1. ZrTi3N4 [I4/mmm], (100) surface, 4.3 Å film: LDA (remark: doubtful: it includes the strain energy of another functional's geometry) E_surf 1.8 J/m²
2. MgScRhPd [F-43m], (110) surface, 8.9 Å film: HISS (remark: doubtful: it includes the strain energy of another functional's geometry) E_surf 1.5 J/m²
3. ordered CoGe0.2Si0.8(110) [#83], film thickness 9.1 Å: GGA-PBEsol E_surf 1.6 J/m²
4. Pb3O4(100) [#55], film thickness 10.2 Å: HSE06 E_surf 0.2 J/m²
5. Mg2Si [Pnma], (001) surface, 12.0 Å film: r²SCAN E_surf 0.8 J/m²
6. Hf5TaC6(010) [#12], film thickness 9.7 Å: PET-OMAD-S (machine-learned potential) E_surf 3.5 J/m²
7. BaAg2GaGe(100) [#129], film thickness 9.1 Å: r²SCAN+SOC (remark: doubtful: it includes the strain energy of another functional's geometry) E_surf 0.8 J/m²
8. Rb3LaCl6 [C2/m], (010) surface, 16.0 Å film: AM05 (remark: doubtful: it includes the strain energy of another functional's geometry) E_surf 0.1 J/m²